First-principles data

Formula  Functional  Remark  n-SBH [eV]  p-SBH [eV]
cubic MgAu (110)/orthorhombic BaSi$_{2}$O$_{5}$ (100) interface, coincidence cell 2  r²SCAN+rVV10 with HSE06 band edges  this method failed a lab check: a barrier's change between two metals on one substrate  1.73  4.95
Pnma PdGe(101) on P63/mmc SrCuAs(11-20)  r²SCAN+rVV10 with HSE06 band edges  this method failed a lab check: a barrier's change between two metals on one substrate  0.584  -0.0597